When orthorhombic Pb2FeNbO6 (Amm2) is calculated with PBEsol, the net moment is 0.43 μB/atom.
We ran optB86b-vdW on orthorhombic NiFe (Fmmm) (+2% uniaxial strain along [100]) and found that its net moment is 1.56 μB/atom. Measurements on unstrained Fe0.5Ni0.5 (alloy, Fm-3m) find a saturation moment per atom of 1.56 μB (single crystal, 300 K, disordered, volume magnetization).
When hexagonal WCrAs2Cl2 (P-6m2) is calculated with r2SCAN, the net moment is 0.24 μB/atom.
When rhombohedral Cu2F3 (R-3c) (on the lattice of Ag2F3) is calculated with HSEsol, the net moment is 0.20 μB/atom.
When Cu5Co3 (P-6m2) is calculated with r2SCAN, the net moment is 0.71 μB/atom.
We ran PBE+U on a 2D form of CuNiO4 and found that its net moment is 0.17 μB/atom.
We ran PBE on NiAs-type chromium monoantimonide and found that its net moment is 1.42 μB/atom.
When W2Ni3B5 (Imm2) is calculated with PBE, the net moment is 0.00 μB/atom.
When rhombohedral AgFeC2O6 (R-3) (-2% uniaxial strain along [0001]) is calculated with PBE0 (remark: not the ground state), the net moment is 0.50 μB/atom.
When tetragonal BaMn2As2 (barium manganese arsenide) (I4/mmm) (+1% biaxial strain in the (110) plane) is calculated with PBEsol, the net moment is 0.00 μB/atom.
When KLiMn3O6 (C2) (at 12 GPa) is calculated with HSEsol, the net moment is 0.27 μB/atom.
We ran LDA on a sheet of VS2 (-1.2% biaxial strain in its plane) (remark: doubtful) and found that its net moment is 0.00 μB/atom.